First-principles data

With HSE06 hybrid DFT, we obtain for a (110) slab of tetragonal Ni<sub>2</sub>Sc<sub>3</sub>Mg (P4/mmm) (8.9-Å-thick slab) a N(E) within ~0.2 eV of E<sub>F</sub> of 0.505 states/eV per atom.